Calculations on Ba4Pt2Se (R-3m) with r²SCAN+rVV10 yield a cell volume per atom of 38.5 Å3/atom.